When EtSH adsorbed on zinc-blende ZnS(110), with one H2S for each top Zn, a third of them split into SH and H (coverage 0.82 per nm², intact) is calculated with r²SCAN+rVV10 (remark: at best metastable, as a reacted form is lower in r2SCAN+rVV10), the shortest nonbonded distance from adsorbate H to surface S is 2.92 Å.